According to HSE06 hybrid DFT, an N dangling bond (backed by two Si) with Se in place of the N near the interface of Si3N4 on the polar faces of Al0.25Ga0.75N (1.8 Å into the amorphous Si3N4 from interface 2, the N face, (000-1), of Al0.25Ga0.75N against Si3N4) (remark: one site in one model; shallow levels aren't counted) has a q(EF = E_VBM), Al0.25Ga0.75N of 2 e and a stable charge state at the CBM of Al0.25Ga0.75N of 0.00 e.
At the HSE06 hybrid DFT level, a gallium dangling bond bonded to three N with Ge substituted for the gallium atom, near the interface of SiO2 on the polar faces of Al0.25Ga0.75N (depth 0.5 Å in Al0.25Ga0.75N from interface 1 between metal-polar (0001) Al0.25Ga0.75N and SiO2) (remark: one site in one model; shallow levels aren't counted; the defect moves or rebonds away from this site; includes a wider rearrangement of the stack) shows a q(EF = E_VBM), Al0.25Ga0.75N of 2 e and a stable charge state at the CBM of Al0.25Ga0.75N of 0.00 e.